Calculated properties

| Crystal | System | Method | Remark | Maximum retarding force on the recoiling HfCl$_{4}$ fragment [eV/Å] | Δz of HfCl$_{4}$ at F$_{max}$ [Å] | θ of ejected HfCl$_{4}$ (from the normal, on clearing the surface) [deg] | Parallel kinetic energy E$_{∥}$ of HfCl$_{4}$ on clearing the surface [eV] | Internal kinetic energy E$_{kin}$,int of HfCl$_{4}$ on clearing the surface [eV] | Slab KE as the HfCl$_{4}$ fragment clears the surface [eV] |
|---|---|---|---|---|---|---|---|---|---|
| surface of amorphous HfO$_{2}$, initially bare, where 5.0 O per nm² are each replaced by 2 Cl | recoil ejection of HfCl4 from the surface, HfCl$_{4}$ (bridging ligands included) given a 2.581 eV kick normal to and out of the surface, 1 Hf-O, 1 Hf-Cl and 1 Cl-Hf bonds to the surface, Hf lying 1.94 Å below the top atom, 1.19 nm² lateral cell, 0 K, one MD run | r2SCAN molecular dynamics | may be off, as the trajectory didn't conserve energy well; a learned potential made the glass | 2.28 | 0.38 | 30 | 0.12 | 0.36 | 0.26 |